Computed values

We ran RPBE on rescaled rev-vdW-DF2 geometries on one nickel atom incorporated substitutionally on the silicon sublattice of TiSi$_{2}$ (C54 phase) 0.5 Å below the Si/Ti-terminated (131) surface (axes a < b < c, Ni relaxes off the site) (remark: the same calculation in rev-vdW-DF2 missed its lab check on pure metals; metastable, as a structure with a displaced host atom lies lower) and found that its substitutional defect formation energy E$_{f}$ (μ_Ni from ferromagnetic bulk Ni, μ_Si from bulk Si) is 0.31 eV and its ΔE$_{seg}$ (this site minus the equivalent site at 4.6 Å depth) is -0.75 eV.